In4N3Sb (space group P3m1, No. 156), on the lattice of In4N3As; AM05; DOS within ~0.2 eV of EF: 0.233 states/eV per atom